Simulation summary

1. VMo (Fd-3m): DFT-HSE06 (remark: without LO-TO splitting) highest Γ-point phonon frequency 311 cm⁻¹
2. MgRh2W (P4/mmm, no. 123), under biaxial strain of +3% in the (100) plane: DFT-r2SCAN (remark: without LO-TO splitting) highest Γ-point phonon frequency 250 cm⁻¹
3. Rb2CdF4 (I4/mmm): DFT-r2SCAN (remark: without LO-TO splitting) highest Γ-point phonon frequency 441 cm⁻¹
4. ordered AuGaPSb0.5As0.5 (P2, no. 3): PET-OMAD-S (machine-learned potential) (remark: without LO-TO splitting) highest Γ-point phonon frequency 370 cm⁻¹
5. Cs2NaRhF6 (Fm-3m), +4.5% biaxial strain in the (001) plane: DFT-PBEsol (remark: without LO-TO splitting) highest Γ-point phonon frequency 513 cm⁻¹
6. AgHgLiSe3SiTe (P1, no. 1): MACE-MPA-0 (machine-learned potential) (remark: without LO-TO splitting) highest Γ-point phonon frequency 363 cm⁻¹
7. F6NiW (R-3, no. 148): DFT-PBEsol (remark: without LO-TO splitting) highest Γ-point phonon frequency 571 cm⁻¹
8. BiBr6MgTl (P312, no. 149): DFT (LDA) (remark: without LO-TO splitting) highest Γ-point phonon frequency 243 cm⁻¹
9. Cs2F5Ga (P4/mmm, no. 123): PET-MAD-S 1.6 (machine-learned potential) (remark: without LO-TO splitting) highest Γ-point phonon frequency 505 cm⁻¹
10. Cl3FNbRb2 (Immm, no. 71): DFT-HSE06 (remark: without LO-TO splitting) highest Γ-point phonon frequency 385 cm⁻¹
11. AlPt2Ti (Fm-3m, no. 225): optB88-vdW (remark: without LO-TO splitting) highest Γ-point phonon frequency 257 cm⁻¹
12. γ′-AlNi3, under biaxial strain of +3.6% in the (110) plane: HISS (remark: without LO-TO splitting) highest Γ-point phonon frequency 330 cm⁻¹
13. Al3P2Sb (P3m1, no. 156): DFT-PBEsol (remark: without LO-TO splitting) highest Γ-point phonon frequency 432 cm⁻¹
14. Cu3In3S5Se (P31m, no. 157): PET-OMat-S (machine-learned potential) (remark: without LO-TO splitting) highest Γ-point phonon frequency 319 cm⁻¹
15. InTi (P4/mmm, no. 123): DFT-r2SCAN (remark: without LO-TO splitting) highest Γ-point phonon frequency 238 cm⁻¹
16. PtZn2 (P-3m1): DFT-HSE06 (remark: without LO-TO splitting) highest Γ-point phonon frequency 193 cm⁻¹